Ni₃GaGe₂ (P6/mmm), spin-orbit: if heavy / r²SCAN / electrical resistivity of a square nanowire 8 nm wide at 300 K (r2SCAN, with any SOC correction) 10.5 μΩ-cm
Y₂ZrN₃ (P-3m1), spin-orbit: if heavy / r²SCAN / electrical resistivity of a square nanowire 8 nm wide at 300 K (r2SCAN, with any SOC correction) 36.2 μΩ-cm
KCu4Se3 (P4/mmm), spin-orbit: if heavy / r²SCAN / electrical resistivity of a square nanowire 8 nm wide at 300 K (r2SCAN, with any SOC correction) 87.0 μΩ-cm
MoTcB₄ (Pmmn), spin-orbit: if heavy / r²SCAN / electrical resistivity of a square nanowire 8 nm wide at 300 K (r2SCAN, with any SOC correction) 9.7 μΩ-cm
Al₂B₃ (R-3m), spin-orbit: if heavy / r²SCAN / electrical resistivity of a square nanowire 8 nm wide at 300 K (r2SCAN, with any SOC correction) 15.1 μΩ-cm
TiV2CN2 (P63/mmc), spin-orbit: if heavy / r²SCAN / electrical resistivity of a square nanowire 8 nm wide at 300 K (r2SCAN, with any SOC correction) 48.8 μΩ-cm
Ti₅Ge₃ (P6₃/mcm), spin-orbit: if heavy / r²SCAN / electrical resistivity of a square nanowire 8 nm wide at 300 K (r2SCAN, with any SOC correction) 45.0 μΩ-cm
Sc₇B₈O₃ (P-3m1) / r²SCAN / electrical resistivity of a square nanowire 8 nm wide at 300 K (r2SCAN, with any SOC correction) 41.8 μΩ-cm / Drude momentum relaxation time of electrons at 300 K in r2SCAN, with any spin-orbit coupling correction included 18.3 fs / phonon contribution to the resistivity at 77 K from Ziman's formula with the r2SCAN functional and any spin-orbit coupling (SOC) correction 0.77 μΩ-cm / Drude plasma frequency from r2SCAN, SOC-corrected where applicable 3.34 eV / relative temperature coefficient of the electron-phonon resistivity, d(ln ρ)/dT, at 300 K 0.513 % per K / resistivity along the most resistive direction divided by that along the least resistive (r²SCAN, any spin-orbit correction included) 1.58
Pd₂ZnAl (Fm-3m), spin-orbit: if heavy / r²SCAN / electrical resistivity of a square nanowire 8 nm wide at 300 K (r2SCAN, with any SOC correction) 18.0 μΩ-cm
Zr₂AlN MAX phase, spin-orbit: if heavy / r²SCAN / electrical resistivity of a square nanowire 8 nm wide at 300 K (r2SCAN, with any SOC correction) 37.7 μΩ-cm
Sc₃MgB₈ (P6/mmm), spin-orbit: if heavy / r²SCAN / electrical resistivity of a square nanowire 8 nm wide at 300 K (r2SCAN, with any SOC correction) 21.8 μΩ-cm
NiAlSi (F-43m), spin-orbit: if heavy / r²SCAN / electrical resistivity of a square nanowire 8 nm wide at 300 K (r2SCAN, with any SOC correction) 15.6 μΩ-cm / charge-carrier thermal conductivity κ_e (300 K) 108 W m-1 K-1
Sc₉Mg₃O₂ (P-3m1) / r²SCAN / electrical resistivity of a square nanowire 8 nm wide at 300 K (r2SCAN, with any SOC correction) 94.1 μΩ-cm / Drude momentum relaxation time of electrons at 300 K in r2SCAN, with any spin-orbit coupling correction included 12.2 fs / electron-phonon resistivity at 77 K in the Ziman approximation 8.75 μΩ-cm / Drude plasma frequency from r2SCAN, SOC-corrected where applicable 2.21 eV / temperature coefficient of the phonon-limited resistivity at 300 K (r2SCAN, with any spin-orbit correction) 0.392 % per K / resistivity along the most resistive direction divided by that along the least resistive (r²SCAN, any spin-orbit correction included) 1.61
V2BS (P63/mmc), spin-orbit: if heavy / r²SCAN / electrical resistivity of a square nanowire 8 nm wide at 300 K (r2SCAN, with any SOC correction) 27.2 μΩ-cm
KCo2P2 (I4/mmm), spin-orbit: if heavy / r²SCAN / electrical resistivity of a square nanowire 8 nm wide at 300 K (r2SCAN, with any SOC correction) 23.0 μΩ-cm
Ca₂N (R-3m) / r²SCAN / electrical resistivity of a square nanowire 8 nm wide at 300 K (r2SCAN, with any SOC correction) 26.2 μΩ-cm / Drude momentum relaxation time of electrons at 300 K in r2SCAN, with any spin-orbit coupling correction included 62.6 fs / phonon contribution to the resistivity at 77 K from Ziman's formula with the r2SCAN functional and any spin-orbit coupling (SOC) correction 0.88 μΩ-cm / Drude plasma frequency from r2SCAN, SOC-corrected where applicable 2.82 eV / temperature coefficient of the phonon-limited resistivity at 300 K (r2SCAN, with any spin-orbit correction) 0.410 % per K / resistivity along the most resistive direction divided by that along the least resistive (r²SCAN, any spin-orbit correction included) 21.25
V3SiC2 (P63/mmc) / r²SCAN / electrical resistivity of a square nanowire 8 nm wide at 300 K (r2SCAN, with any SOC correction) 39.0 μΩ-cm / Drude momentum relaxation time of electrons at 300 K in r2SCAN, with any spin-orbit coupling correction included 6.5 fs / phonon contribution to the resistivity at 77 K from Ziman's formula with the r2SCAN functional and any spin-orbit coupling (SOC) correction 3.46 μΩ-cm / Drude plasma frequency from r2SCAN, SOC-corrected where applicable 4.31 eV / temperature coefficient of the phonon-limited resistivity at 300 K (r2SCAN, with any spin-orbit correction) 0.436 % per K / resistivity along the most resistive direction divided by that along the least resistive (r²SCAN, any spin-orbit correction included) 3.26
Sc2GeSiO2 (P-4m2), spin-orbit: if heavy / r²SCAN / electrical resistivity of a square nanowire 8 nm wide at 300 K (r2SCAN, with any SOC correction) 18.4 μΩ-cm
Mo₄Ga₃Al₁₇ (P321), spin-orbit: if heavy / r²SCAN / electrical resistivity of a square nanowire 8 nm wide at 300 K (r2SCAN, with any SOC correction) 36.7 μΩ-cm
rock-salt ScSe / r²SCAN / electrical resistivity of a square nanowire 8 nm wide at 300 K (r2SCAN, with any SOC correction) 62.6 μΩ-cm / Drude momentum relaxation time of electrons at 300 K in r2SCAN, with any spin-orbit coupling correction included 2.4 fs / electron-phonon resistivity at 77 K in the Ziman approximation 11.58 μΩ-cm / Drude plasma frequency from r2SCAN, SOC-corrected where applicable 6.01 eV / temperature coefficient of the phonon-limited resistivity at 300 K (r2SCAN, with any spin-orbit correction) 0.345 % per K / resistivity along the most resistive direction divided by that along the least resistive (r²SCAN, any spin-orbit correction included) 1.00
NiZnGa4 (P4/mmm), spin-orbit: if heavy / r²SCAN / electrical resistivity of a square nanowire 8 nm wide at 300 K (r2SCAN, with any SOC correction) 19.1 μΩ-cm
Cu₄AlSi (P2₁/m), spin-orbit: if heavy / r²SCAN / electrical resistivity of a square nanowire 8 nm wide at 300 K (r2SCAN, with any SOC correction) 15.8 μΩ-cm
CoNi₂Ga₂Ge (Cmmm) / r²SCAN / electrical resistivity of a square nanowire 8 nm wide at 300 K (r2SCAN, with any SOC correction) 6.7 μΩ-cm / Drude momentum relaxation time of electrons at 300 K in r2SCAN, with any spin-orbit coupling correction included 24.0 fs / phonon contribution to the resistivity at 77 K from Ziman's formula with the r2SCAN functional and any spin-orbit coupling (SOC) correction 1.27 μΩ-cm / Drude plasma frequency from r2SCAN, SOC-corrected where applicable 4.78 eV / temperature coefficient of the phonon-limited resistivity at 300 K (r2SCAN, with any spin-orbit correction) 0.368 % per K / resistivity anisotropy ρ_max/ρ_min 11.28
In₃Se₂S₂ (C2/m) / r²SCAN / electrical resistivity of a square nanowire 8 nm wide at 300 K (r2SCAN, with any SOC correction) 83.5 μΩ-cm / Drude momentum relaxation time of electrons at 300 K in r2SCAN, with any spin-orbit coupling correction included 5.2 fs / phonon contribution to the resistivity at 77 K from Ziman's formula with the r2SCAN functional and any spin-orbit coupling (SOC) correction 15.64 μΩ-cm / r2SCAN plasma frequency 3.38 eV / temperature coefficient of the phonon-limited resistivity at 300 K (r2SCAN, with any spin-orbit correction) 0.351 % per K / resistivity along the most resistive direction divided by that along the least resistive (r²SCAN, any spin-orbit correction included) 4.68